Calculations on SrSc4Pt5 intermetallic (P4/mmm) with DFT-r2SCAN yield a reflectance (450 nm) of 33 %, a reflectance (550 nm) of 52 %, a reflectance (633 nm) of 65 % and a reflectance (650 nm) of 67 %.